Task: estimate the HSE result for the complex formed by germanium substituting for silicon and boron substituting for silicon in alpha-quartz silicon(IV) oxide (charge +1, spin 1, about C1 symmetry, nucleus: O with 1 B at 1.43 Å and 1 Ge at 1.79 Å, 2.49 Å from the atom with the most spin) (remark: HSE06, which gave the structure, may spread the hole too far).
Answer: isotropic hyperfine parameter a for ¹⁷O -29.5 MHz, axial component of the ¹⁷O hyperfine tensor, (A∥ − A_iso)/2 -33.9 MHz, ¹⁷O quadrupolar coupling constant C_Q 7.08 MHz, nuclear quadrupole coupling asymmetry η 0.77, Voronoi spin population of the atom 0.432 electrons and l = 0 projected spin population in the atom's PAW sphere 0.011 electrons